At the r²SCAN+rVV10 level, the etch step (*O)3Si(OCH3) + HCl(g) → (*O)2SiCl(OCH3) + *OH (HCl breaking the Si-O back bond) on α-cristobalite SiO2(101) with 4.9 OCH3 per nm² (periodic slab with a lateral area of 1.63 nm²) (remark: charges from the smooth valence density) shows a Bader charge of the reacting Si atom at the transition state of 3.16 e, a Bader charge of the reacting O atom at the transition state of -1.52 e, a Bader charge of the reacting Cl atom at the transition state of -0.75 e and a Bader charge of the reacting H atom at the transition state of 0.69 e. According to r²SCAN+rVV10, the reaction N-SiMe(NMe2)2* + NH3 → N-SiMe(NH2)(NMe2)* + HNMe2 (co-reactant's ligand exchange; following N-H* + SiMe(NMe2)3 → N-SiMe(NMe2)2* + HNMe2; the grafted Si is bonded to one NH of the surface) on β-Si3N4(0001) with 6.0 NH2 and 6.0 NH per nm² (1.50 nm² cell) (remark: charges from the smooth valence density) has a Bader charge of the reacting Si atom at the transition state of 3.01 e and a Bader charge of the reacting H atom at the transition state of 0.50 e.